Simulation summary

- SiO2(101) (α-cristobalite, 4.9 single silanols/nm²), band of the O-H stretch of OH bonded to Hf and Si (one mode per cell) at the reacting site after the step Hf-O-H* + SiMe3(NMe2) → Hf-O-SiMe3* + HNMe2 (earlier: HfCl4 binds at O-H and loses Cl as HCl, then H2O replaces the grafted group's Cl with OH, releasing HCl (three times)), supercell cross-section 1.6 nm²: rev-vdW-DF2 (remark: not checked against measurements; another conformer than in r2SCAN+rVV10; the product may have lower forms) per-cell infrared absorption intensity for light polarized normal to the surface 13 km/mol